Simulation summary

ScAgSe2 [P3m1] | DFT (PBEsol) | ΔEf -1.06 eV per atom
AgCuSnTe3 [P21/m] | vdW-DF2 (remark: doubtful: it includes the strain energy of another functional's geometry) | ΔEf 0.16 eV per atom
Nb2TaVGe2 [Immm] | DFT (PBEsol) | ΔEf -0.45 eV per atom
MnPt5Sb [P4/mmm] | DFT (r2SCAN) | ΔEf -0.46 eV per atom
Fe6OF11 [Amm2] | PBE+U | ΔEf -2.51 eV per atom
VPt [P4/nmm] | hybrid DFT (HSE06) (remark: doubtful: it includes the strain energy of another functional's geometry) | ΔEf -0.51 eV per atom
Zr2Fe2In [P4/mbm] | DFT (r2SCAN) (remark: doubtful) | ΔEf -0.19 eV per atom
Ti6Al2C [Fm-3m] | BEEF-vdW (remark: doubtful: it includes the strain energy of another functional's geometry) | ΔEf -0.41 eV per atom
TiPtO4 [P2/m] | DFT (PBEsol) | ΔEf -1.86 eV per atom
In3PBi2 [P4/mmm] | MACE-MPA-0 (machine-learned potential) (remark: doubtful: it relaxed to a cell whose proportions differ from the given one's by over 8%) | ΔEf 0.11 eV per atom
ordered In0.4Al0.6As0.6Sb0.4 [Imm2] | hybrid DFT (HSE06) | ΔEf -0.38 eV per atom
CeZnGe [P63/mmc] | DFT (r2SCAN) (remark: doubtful) | ΔEf -0.73 eV per atom
RuCo4Ni3 [Pmmm] | mBEEF (remark: doubtful: it includes the strain energy of another functional's geometry) | ΔEf 0.04 eV per atom
Rh3Ni5 [Cmmm] | DFT (r2SCAN) | ΔEf 0.02 eV per atom
Y3As2Bi [P-3m1] | PET-OMat-S (machine-learned potential) | ΔEf -1.32 eV per atom
Sc4PAsSb2 [P2/m] | DFT (r2SCAN) | ΔEf -1.36 eV per atom
Hf2PdP [Cmcm] | DFT (PBEsol) | ΔEf -0.89 eV per atom
SnHgSe2 [P4/mmm] | PET-OMAD-S (machine-learned potential) | ΔEf -0.29 eV per atom
SrPdSi2 [Cmcm] | MS1 (remark: doubtful: it includes the strain energy of another functional's geometry) | ΔEf -0.53 eV per atom
CaS2C2O6H6 [R-3] | rev-vdW-DF2 | ΔEf -1.13 eV per atom
CaNbO2 [R-3m] | DFT (PBEsol) | ΔEf -2.33 eV per atom
Sr2RuFeS6 [C2/m] | DFT (r2SCAN) (remark: doubtful: it includes the strain energy of another functional's geometry) | ΔEf -0.98 eV per atom
Ti2InTe4 [P2/m] | MACE-MPA-0 (machine-learned potential) | ΔEf -0.63 eV per atom
KAlSe2 [I4/mcm] | PBEsol+D3(BJ) (remark: doubtful: it includes the strain energy of another functional's geometry) | ΔEf -1.11 eV per atom